We ran r2SCAN+rVV10 on wurtzite AlN with 8.33% Mg and 8.33% Hf on the cation sublattice ((0001) film, +2% biaxial strain, one Al40Mg4Hf4N48 SQS, single-domain) (remark: not checked against measurements) and found that its elastic constant C11 is 328 GPa, its elastic constant C12 is 119 GPa, its elastic constant C13 is 114 GPa, its elastic constant C33 is 246 GPa and its elastic constant C44 is 119 GPa.
We ran r2SCAN on vacancy-mediated Ag diffusion in Rh (Fm-3m, #225) (substitutional on the Rh site, paired with V_Rh) and found that its Bader charge of Ag (at the transition state) is 0.07 e, its magnetic moment of Ag (at the transition state) is 0.0 μB, its relaxation volume (at the transition state) is 1.3 Å³ and its shortest Ag-Rh distance (at the transition state) is 2.68 Å.
We ran transition-state theory on HSE06-D3(BJ)//r2SCAN+rVV10 with a CCSD(T) cluster correction on the etch step (*Si)3Si(CH3) + H2O(g) + H2O(g) → (*Si)3Si(OH) + CH4(g) + H2O(g) (H2O replacing CH3, with a second H2O as the proton's relay) on slab of Si(111) in which every first-layer atom is bonded to one CH3 (computational cell spanning 1.15 nm² in the surface plane) (remark: r2SCAN+rVV10 missed its lab check on barriers) and found that its log10 of the rate constant of crossing the barrier in s⁻¹ (from the adsorbed state, 25 °C) is -52.0, its log10 of the rate constant of crossing the barrier in s⁻¹ (from the adsorbed state, 250 °C) is -26.3 and its log10 of the rate constant of crossing the barrier in s⁻¹ (from the adsorbed state, 600 °C) is -12.7.
We ran r2SCAN+rVV10 on rescaled rev-vdW-DF2 geometries on Ge substituting for one Ni atom at a depth of 1.7 Å in Ni/Si-terminated NiSi(111) (unit cell with b < a < c) (remark: the same calculation in rev-vdW-DF2 missed its lab check on pure metals; metastable, as the impurity lies over 1 eV lower away from the site) and found that its substitution energy (Ge taken from solid Ge, Ni returned to ferromagnetic solid Ni) is 2.47 eV and its segregation energy (from the like site 4.0 Å deep, negative if this site is favored) is -0.65 eV.
We ran a collision-limit estimate on r2SCAN-D4//PBE0-D3(BJ) on the gas-phase reaction ZnCl2(NMe3) → ZnCl2 + NMe3 (remark: not checked against measurements) and found that its log10 of an upper bound on the high-pressure rate constant in s⁻¹ (200 °C) is 5.6, its log10 of an upper bound on the high-pressure rate constant in s⁻¹ (300 °C) is 7.5 and its log10 of an upper bound on the high-pressure rate constant in s⁻¹ (400 °C) is 8.9.
We ran r2SCAN on chlorine trapped by the aluminum vacancy in NiAl (Pm-3m, #221) (Cl adjacent to 8 Ni and 5 Al) and found that its vibrational energy ħω of Cl in the fixed host (lowest of three modes) is 18 meV, its vibrational energy ħω of Cl in the fixed host (middle of three modes) is 18 meV and its vibrational energy ħω of Cl in the fixed host (highest of three modes) is 18 meV.
We ran ωB97M-V//PBE0-D3(BJ) on gaseous ZrEt (remark: a ground state's spin is unsure) and found that its energy of the quartet relative to the doublet is 15.0 kJ/mol.
When Heusler Au2ZrIn (Fm-3m, #225) (geometry optimized at the r²SCAN level) is calculated with LAK + Boltzmann transport with a constant relaxation time (remark: the same calculation in r2SCAN missed its lab check on Hall coefficients for a constant mean free path), the ordinary weak-field Hall coefficient at 295 K (negative if electron-like) is -4.29 ×10⁻¹⁰ m³/C.
We ran ωB97M-V//ωB97X-D3(BJ) on the gas-phase dissociative ionization e⁻ + MoCl3(PMe3) → MoCl2(PMe3)⁺ + Cl + 2 e⁻ (remark: not checked against measurements; a ground state's spin is unsure) and found that its thermochemical threshold energy at 0 K is 10.50 eV.
When bare In0.5Ga0.5As(110) is calculated with PBEsol ΔSCF on r2SCAN+rVV10 geometries (remark: its lab check passed, but had no case like this; the alloy is an ordered stand-in; its calibration, in a metal, may not carry over), the core-level In 3d5/2 binding energy (interior line, about 4 Å deep, from the vacuum level, calibrated to one measured line) is 448.91 eV, the core-level Ga 2p3/2 binding energy (interior line, about 4 Å deep, from the vacuum level, calibrated to one measured line) is 1121.62 eV and the core-level As 3d5/2 binding energy (interior line, about 4 Å deep, from the vacuum level, calibrated to one measured line) is 45.56 eV.
When L12 LaPd3 (Pm-3m) is calculated with RPBE + Boltzmann transport with electron-phonon scattering (remark: the same calculation in r2SCAN missed its lab check), the phonon-limited resistivity at 295 K is 8.17 μΩ cm and the electron mean free path at 295 K, as ρλ over the phonon-limited resistivity is 23.8 nm.
We ran r2SCAN-D4/SMD//B3LYP-D4 on the aqueous cleavage of the Si-N bond of Si(CH3)(OH)2-NHSiH3 (a cluster model of SiCN) by water (3 further explicit waters, in pure water, associative path) (remark: this method missed its lab check; the change with temperature is unreliable; ωB97M-V's Si-N barriers are far below those from measured etch rates) and found that its log10 of the Eyring rate per bond in s⁻¹ (80 °C, in pure water) is -1.1 and its log10 of the Eyring rate per bond in s⁻¹ (160 °C, in pure water) is -0.3.
We ran HSE06 on a regular Si-O bond near the interface of SiO2 on the polar faces of 4H-SiC (0.1 Å into the amorphous SiO2 from interface 1, the Si face, (0001), of 4H-SiC against SiO2, total charge 0, reaction: Si-O + H2O → Si-OH + H-O) (remark: one path at one site in one model; the bonds that change differ from those named; not checked against measurements) and found that its forward barrier is 5.14 eV, its reverse barrier is 0.18 eV and its reaction energy (final less initial state) is 4.97 eV.
When an N atom (bonded to H and 2 Si, and to Al of the surface) of intact adsorbed SiMe3(NHSiMe3) on pristine α-Al2O3(0001) (coverage = 0.73/nm2) is calculated with r2SCAN ΔSCF on r2SCAN+rVV10 geometries (remark: its lab check passed, but had no case like this), the core-level N 1s binding energy (from the vacuum level of the adsorbate-free surface, calibrated to one measured line) is 404.38 eV.
We ran r2SCAN on an O atom (bonded to 3 Ga; 3.15 Å from the defect) at an O vacancy (charge 0; the missing O was bonded to 3 Ga; nearest metals Ga at 1.7 Å, Ga at 1.9 Å, Ga at 3.1 Å, Ga at 3.2 Å and Ga at 3.7 Å) in Ga2O3 in the amorphous phase (remark: such values missed their lab check; a learned potential made the glass; includes a lasting rearrangement of the glass) and found that its quadrupole coupling C_Q of ¹⁷O is 6.45 MHz and its field-gradient asymmetry η is 0.48.
When gaseous ZrMe (name: methylzirconium) is calculated with ωB97M-V//ωB97X-D3(BJ) (remark: a ground state's spin is unsure), the electronic energy of the quartet relative to the doublet is 0.13 eV.
When polar orthorhombic (Pca21) ZrO2 with Ce on 6.25% of the cation sites ((001) film at -3% biaxial strain, one quasi-random Zr30Ce2O64 cell) is calculated with PBEsol (remark: not checked against measurements), the mean static permittivity (at fixed strain) is 25.5, the static permittivity normal to the film (at fixed strain) is 28.9, the mean optical permittivity is 5.69, the static permittivity along the long axis a (at fixed strain) is 21.6, the static permittivity along b (at fixed strain) is 26.2 and the static permittivity along the polar axis c (at fixed strain) is 28.9.
We ran rev-vdW-DF2 on the reaction SiHF* → SiH* + F* on Ir(211) and found that its F-Si distance in the transition state (breaking bond) is 2.26 Å, its magnitude of the transition state's imaginary frequency (rigid slab) is 243 cm-1, its net Bader charge on the adsorbate in the transition state is 0.30 e and its zero-point correction to the forward barrier is -0.05 eV.
We ran r2SCAN on RuAl (Pm-3m, #221) (shear plane (001), shear direction [100], remaining stresses zero) (remark: not checked against measurements; in r2SCAN an instability sets in before the peak) and found that its engineering shear strain at the peak stress is 28 %.
We ran optB88-vdW//r2SCAN+rVV10 on the reaction O-H* + MoCl5 → O-MoCl4* + HCl at a full inhibitor layer of bis(dimethylamino)dimethylsilane (bound by SiMe2(NMe2)2 + H* → SiC4H12N* + C2H7N; 0.7 per nm²) on methylated a-SiO2 representing SiOCH, with surface densities of 2.8 nm⁻² for Si-CH3 and 1.4 nm⁻² for OH (cell footprint 1.45 nm²) (remark: not checked against measurements; its electronic state is in doubt; one patch of a glass that a learned potential made; the slab may have a lower form) and found that its transition-state energy (relative to the separated reactants) is 1.34 eV and its shift of the transition-state energy by the inhibitor (inhibited less uninhibited surface, each at its best site) is 1.60 eV.
We ran r2SCAN on an O atom (bonded to 1 In, 1 Ga and 1 Zn; 3.86 Å from the defect) at an O vacancy (charge +2; the missing O was bonded to 1 In and 2 Ga; nearest metals Ga at 1.9 Å, Ga at 2.0 Å, In at 2.4 Å, Ga at 3.3 Å and Ga at 3.5 Å) in reduced-density amorphous InGaZnO4 (ρ = 4.75 g cm⁻³) (remark: such values missed their lab check; a learned potential made the glass) and found that its quadrupole coupling C_Q of ¹⁷O is 4.12 MHz and its field-gradient asymmetry η is 0.80.
We ran LAK on r2SCAN geometries on an O atom (bonded to 3 In; 2.47 Å from the defect) at an O vacancy (charge 0; the missing O was bonded to 4 In; nearest metals In at 1.6 Å, In at 1.8 Å, In at 2.2 Å, In at 2.5 Å and In at 3.6 Å) in In2O3 in the amorphous phase (remark: such values missed their lab check; a learned potential made the glass) and found that its quadrupole coupling C_Q of ¹⁷O is 5.58 MHz.
When gaseous TiCl3(StBu)⁺ (doublet, cation of: (tert-butanethiolato)trichlorotitanium) is calculated with ωB97X-D3(BJ) (remark: the ion is at best metastable), the Hirshfeld charge on the Ti atom is 0.46 e, the Hirshfeld charge on each Cl atom is -0.01 e, the Hirshfeld charge on the tert-butanethiolato ligand is 0.57 e, the Hirshfeld spin population on the Ti atom is 0.02, the Hirshfeld spin population on each Cl atom is 0.03 and the Hirshfeld spin population on the tert-butanethiolato ligand is 0.93.
When the point defect Ta_i in Si2ON2 (Cmc2_1, #36) (chemical potentials referenced to the elemental phases) is calculated with rev-vdW-DF2 with HSE06 band edges (remark: a lower state may be missing; not checked against measurements), the formation energy with Fermi level in mid gap is 6.20 eV and the most stable charge with Fermi level in mid gap is 0.00 e.
When an Al atom (bonded to 3 O at 1.77 to 1.78 Å and 1 Si at 2.39 Å; 1.6 Å from the defect's centre; 2.0 Å into the amorphous Al2O3 from the interface) at an O vacancy (charge 0; 0.6 Å into the amorphous Al2O3 from the interface) in a stack of a-Al2O3 on a-SiO2 is calculated with r2SCAN ΔSCF on HSE06 geometries (remark: atoms' shifts narrowly missed their lab check; one small model of the interface; the frozen core made Al's shifts 12% off in test molecules), the core-level Al 2p binding-energy shift (relative to the mean line inside the amorphous Al2O3 without the defect) is -1.02 eV.
When a single Sb-for-Al substitution in the terminating Al plane of Al3Ti(110) is calculated with rev-vdW-DF2 (remark: this method missed its lab check on pure metals), the substitution energy (Sb taken from gaseous SbH3 minus 3/2 H2, Al returned to solid Al) is -2.16 eV and the segregation energy (from the like site 5.4 Å deep, negative if this site is favored) is -0.98 eV.
When the transition state of the gas-phase ligand exchange Ta((CH3)3CN)(N(CH3)2)3 + Si2H6 → TaH((CH3)3CN)(N(CH3)2)2 + CH3N(CH3)SiH2SiH3 (singlet path) is calculated with ωB97X-D3(BJ), the magnitude of the imaginary frequency is 96 cm-1, the Ta-Si distance (additional bond between the two reactants) is 2.95 Å, the Ta-Si Mayer bond order (additional bond between the two reactants) is 0.18 and the total Hirshfeld charge on the first reactant's atoms is 0.19 e.
When Sn on Zn's site with added H near the interface of amorphous Al2O3 on amorphous InGaZn4O7 (6.8 Å into the amorphous InGaZn4O7 from interface 1) is calculated with r2SCAN (remark: one site in one model; not checked against measurements), the binding energy (positive if bound) relative to a free H atom (charge +2 before and after) is 1.53 eV, the binding energy (positive if bound) relative to a free H atom (Fermi level at the VBM of amorphous InGaZn4O7) is 3.83 eV, the binding energy (positive if bound) relative to a free H atom (Fermi level at mid-gap of amorphous InGaZn4O7) is 3.17 eV and the binding energy (positive if bound) relative to a free H atom (Fermi level at the CBM of amorphous InGaZn4O7) is 2.51 eV.
We ran PBEsol on charge-compensated Gd-doped tetragonal ZrO2 (P42/nmc) with Gd on 12.5% of cation sites and vacancies on 3.12% of O sites (ε_xx = ε_yy = 0% referred to the polar phase's (111) plane, this phase's own lowest-energy orientation, one SQS realization, Zr28Gd4O62) (remark: the same calculation in r2SCAN+rVV10 missed its lab check; the tetragonal cell is distorted, and is tetragonal only on average) and found that its mean static permittivity (at fixed strain) is 35.1, its static permittivity normal to the film (at fixed strain, with its fourfold axis at about 55° to the film's normal) is 31.6, its lowest principal static permittivity (at fixed strain) is 30.6, its middle principal static permittivity (at fixed strain) is 34.6 and its highest principal static permittivity (at fixed strain) is 39.9.
When a Cl atom (in ClH2Si; bonded to Si) of reacted SiH3Cl (split into ClH2Si (on Cu) and H (on Cu)) on pristine copper (111) substrate (coverage = 1.14/nm2) is calculated with RPBE ΔSCF on r2SCAN+rVV10 geometries (remark: not checked against measurements; other products may be lower), the core-level Cl 2p3/2 binding-energy shift (relative to Cl bonded to Si in gaseous SiH3Cl, after adding the adsorbate-free surface's work function) is -2.71 eV.
When the gas-phase dissociative electron attachment e⁻ + TeCl(NMe2) → Te(NMe2) + Cl⁻ is calculated with r2SCAN-D4//ωB97X-D3(BJ) (remark: not checked against measurements), the thermochemical threshold energy at 0 K is -0.84 eV.
When the reaction MoF(NH2)(g) + e⁻ → MoF⁺(g) + NH2⁻(g) + e⁻ is calculated with r2SCAN-D4//ωB97X-D3(BJ) (remark: not checked against measurements), the thermochemical threshold energy at 0 K is 11.10 eV.